Simulation summary

Formula  Space group  measured  Functional  R2SCAN gap without the coupling [eV]
CaGeCl4  C2  -  r²SCAN  3.59
C12H13NO6  P-1  -  r²SCAN  2.84
Re3Se4Br  P21/c  -  r²SCAN  1.66
ordered Rb0.5K0.5AgBr2  I222  -  r²SCAN  1.91
Sr2BiInO6  P21/c  -  r²SCAN  1.51
Rb2CaCeSe4  P2/m  -  r²SCAN  0.95
MoO2Cl2  Pmm2  -  r²SCAN  1.75
C4H6CdO2S4  C2/c  -  r²SCAN  2.58
Rb2GeCl5F  I4mm  -  r²SCAN  2.85
CsICl4  C2/c  -  r²SCAN  2.64
LiSrC3O3N3  C2/c  -  r²SCAN  4.73
Ca4N2S  Cmcm  -  r²SCAN  1.37
C9H8N4  P21  -  r²SCAN  2.18
K2Mg(H2P2O7)2·2H2O  P-1  -  r²SCAN  6.21
InAlS3  P61  -  r²SCAN  2.90
CdSbI  P21/m  -  r²SCAN  0.63
AlNbO4  C2/m  -  r²SCAN  3.39
LiTlTiF6  P312  -  r²SCAN  3.84
InS  P63/mmc  InS (orthorhombic, Pnnm): band gap = 1.9 eV  r²SCAN  1.28
Ba3CaSb2O9  C2/c  -  r²SCAN  4.25
Tl2ZnGeSe4  I-42m  -  r²SCAN  0.75
MgSnF4  Cmc21  -  r²SCAN  4.90
KNa3FeH6  R-3m  -  r²SCAN  1.27
Ag2CdSiSe4  I-42m  -  r²SCAN  0.82